Mg$_2$TiZn$_6$ in P6/mmm, No. 191 was studied in r²SCAN, where its lightness in the CIE L*a*b* color space equals 84, its colour parameter a* equals 0.00, its colour coordinate b* equals -1 and its C* equals 1. Within r2SCAN+U, CsBaCr3F12 in C2/c is found to have a Weiss temperature θ$_W$ of -11 K. Sc$_3$Si$_2$ in P4/mbm, No. 127 was studied in r²SCAN, where its bulk elastic modulus equals 95 GPa. Within r²SCAN, NaLiThF$_6$ in P4$_2$nm, No. 102 is found to have an E(VB) − E(VB−1) of 0.00 eV. Within r2SCAN+rVV10 shifted to the HSE06 gap, C$_{17}$H$_{14}$O$_6$S in P-1, No. 2 is found to have a refractive index in the long-wavelength limit of 1.79, an electronic part of the relative permittivity (ε$_{el}$) of 3.22, a RI at 589 nm of 1.86, a Δn(λ → ∞) of 0.375, a birefringence Δn at 589 nm of 0.444 and a V-number of 16. Hf3Zr3Co4 in Amm2 was studied in r²SCAN, where its magnetisation μ$_{0M}$ equals 0.018 T and its electron spin polarisation at ε$_F$ equals 5 %. Within r²SCAN, inverse perovskite Ti$_3$InN is found to have a maximum sphere-projected spin moment of 0.38 Bohr magnetons. Ba$_2$EuO$_3$Br in P4/nmm, No. 129 was studied in HSE, where its calculated energy gap equals 3.41 eV. Within r²SCAN, CuPdGaO$_4$ in Imma, No. 74 is found to have a hull distance of 56 meV/atom, a cohesive energy of 4.28 eV atom⁻¹ and a calculated density of 6.68 g/cm³. Ba$_2$Cu$_3$ZnGe$_4$ in P-4m2, No. 115 was studied in r²SCAN, where its lightness in the CIE L*a*b* color space equals 70, its colour parameter a* equals 8, its colour coordinate b* equals 1 and its C* equals 8. Sr$_6$Si$_2$NF in Fm-3m, No. 225 was studied in r2SCAN with spin–orbit coupling, where its spin-orbit split-off energy equals 0.025 eV, its spin splitting of the valence band equals 0.00 meV, its linear-in-k valence-band spin-splitting parameter equals 0.00 eV Å, its magnitude of the conduction-band spin splitting equals 0.00 meV and its linear spin-splitting coefficient of the conduction band equals 0.00 eV Å. Within r2SCAN+rVV10, monoclinic C7H3AgN2O6 in P2_1/c, no. 14 is found to have a formation energy from the elements of -0.24 eV atom⁻¹. Within r²SCAN, Ag$_3$RhF$_6$ in P2$_1$/c, No. 14 is found to have a minimum Rh–F interatomic distance of 1.99 angstrom and a minimum Ag–F interatomic distance of 2.39 angstrom. Within r²SCAN, RbLiNp$_2$S$_4$ in Cmcm, No. 63 is found to have a m$_e$*[100] of 0.73 mₑ and an electron effective mass along the b axis of 0.76 mₑ. Within HSE, GdCl$_4$ in C2/m, No. 12 is found to have a calculated min. direct gap of 4.70 eV. Within r²SCAN, AgZn$_2$Ga in Imm2, No. 44 is found to have a mean Bader charge on silver atoms of -0.26 e, a mean Bader charge on zinc atoms of 0.12 e and a mean Bader charge on gallium atoms of 0.02 e.